We ran DFT (PBEsol) on Hg$_2$In (I4/mmm) and found that its mean density of states in a window of roughly ±0.2 eV centred on E$_F$ is 0.346 states/eV per atom and its avg. Fermi velocity v$_F$ is 13.05 10⁵ m/s.